First-principles data

GGA-PBEsol run on tetragonal YOCl (P4/nmm), (100) surface plane, 7.7 Å film finished: surface energy σ = 0.78 J/m²
vdW-DF3-opt1 run on Ba6RhSb2 (P31m), neutral Ba vacancy (12-fold site), 27-atom cell, from the pure elements (remark: doubtful: it includes the strain energy of another functional's geometry) finished: E_form = 0.64 eV
r2SCAN+D3(BJ)-ATM run on Cu2Al (P-3m1), (10-10) surface, 7.1 Å film (remark: doubtful: the cells may differ in a second way, such as a distortion that only some of them made, so their differences needn't come from the stated change) finished: electron work function = 4.44 eV
revTPSS run on BaSiO₃ (R-3m) (remark: doubtful: it includes the strain energy of another functional's geometry) finished: E_form = -2.86 eV atom⁻¹; vs lab value: BaSiO3 (P212121): formation enthalpy = -1623.6 kJ/mol (298 K)
HSE run on Cs₂PtSSe (Imm2), point defect Rb_Cs, 12.5% Rb finished: lattice parameter a = 3.755 angstrom, b-axis lattice constant = 10.57 angstrom, lattice constant c = 7.719 angstrom, mean dopant–neighbour distance over the 17 closest atoms = 3.943 angstrom, per-atom volume change ΔV/V_0 = -1.031 %
PET-MAD-S 1.6 (machine-learned potential) run on Cd3HgZnS5 (R3m), (11-20) surface, 4.1 Å film finished: surface energy σ = 0.33 J/m²
r²SCAN run on TlHfSe₂Cl (P2₁/m) finished: lattice parameter a = 8.765 angstrom, b-axis lattice constant = 3.836 angstrom, lattice constant c = 8.983 angstrom
r2SCAN+SOC run on Nb₇Pt (R-3m), point defect Pd_Pt, 1 in 4 (remark: doubtful: it includes the strain energy of another functional's geometry) finished: substitution energy = 1.06 eV
DFT-LDA run on TiAl₃ (I4/mmm) finished: N(E) within ~0.4 eV of E_F = 0.388 states/eV per atom
SG4 run on Ag₇AuCuSn₂ (Cm) finished: N(E) within ~0.4 eV of E_F = 0.292 states/eV per atom
vdW-DF2 run on rutile PbO₂, point defect Au_Pb, 1 in 8 finished: substitution energy = 2.97 eV
PET-OMat-S (machine-learned potential) run on Ni (Fm-3m), Zr substituting for Ni, 1 in 27 finished: substitution energy = -0.99 eV
HSE run on SrGaF₅ (C2/c) finished: theoretical largest energy gap near the Fermi level = 8.296 eV, theoretical HOMO-LUMO gap = 8.296 eV
HSE run on In₂GaAl₂P₃Sb₂ (C2) finished: V/N = 25.7 Å³ per atom
GGA-PBEsol run on SrHfSb₂ (R-3m) finished: N(E) within ~0.4 eV of E_F = 0.259 states/eV per atom
GGA-PBEsol run on FrPtF₆ (R-3m), point defect Ag_Pt, 1 in 4 finished: N(E) within ~0.4 eV of E_F = 0.773 states/eV per atom
r2SCAN+D3(BJ) run on Ag₂SbF₈ (C2/m), (100) surface plane, 10.0 Å film (remark: doubtful: it includes the strain energy of another functional's geometry) finished: surface energy σ = 0.25 J/m²
EV93 run on Rh₃Zn₂Al (Cmmm), (010) surface plane, 6.3 Å film finished: N(E) within ~0.2 eV of E_F = 0.624 states/eV per atom
HSE run on Sr₆S₅Se (C2/m), (010) surface plane, 19.1 Å film finished: surface energy σ = 0.89 J/m²
vdW-DF-C09 run on LaIrAl (P-62m), (10-10) surface plane, 18.3 Å film finished: electron work function = 2.05 eV
r²SCAN run on Mo₅Pt₄ (I4/mmm), (110) surface plane, 17.7 Å film finished: electron work function = 4.51 eV
r²SCAN run on ZrTi₃Te₈ (R-3m), isolated sheet, 2 layers finished: electron work function = 4.99 eV
r2SCAN+rVV10 run on tetragonal Pb₃O₄, point defect Fe_Pb (3-fold site), 1 in 12 finished: total spin magnetic moment of the cell = 4 μB, maximum spin magnetic moment on a single atom = 3.340 μB
BEEF-vdW run on Sc₉ZrAl₂ (P4/mmm), point defect In_Al, 1 in 4 finished: substitution energy = -0.05 eV
PET-OMat-S (machine-learned potential) run on NiPt₃S₄ (Fmmm) finished: V/N = 18.2 Å³ per atom
r²SCAN run on Fe3RhCo2 (P4/mmm) finished: lattice parameter a = 2.888 angstrom, lattice constant c = 8.699 angstrom
HSE run on Ba₂Sr₂Ir₂O₉ (P-3m1) finished: magnetic moment = 0.27 Bohr magnetons per atom
SCAN run on SrMg₅ (P6/mmm), point defect Pb_Mg (6-fold site), 6.67% Pb finished: N(E) within ~0.4 eV of E_F = 0.480 states/eV per atom
HSE06+D3(BJ) run on Pd3Nb6S16Br2 (Cm), close pair finished: N(E) within ~0.4 eV of E_F = 0.167 states/eV per atom
GGA-PBEsol run on HgZnS₂ (Pna2₁) (remark: without LO-TO splitting) finished: highest-frequency Γ mode without LO–TO splitting = 322 cm⁻¹
r2SCAN+rVV10 run on BaSrNCl (R3m) finished: theoretical largest energy gap near the Fermi level = 1.740 eV, theoretical HOMO-LUMO gap = 1.740 eV
HISS run on TaPd2 (Immm), (010) surface, 7.7 Å film finished: N(E) within ~0.2 eV of E_F = 0.542 states/eV per atom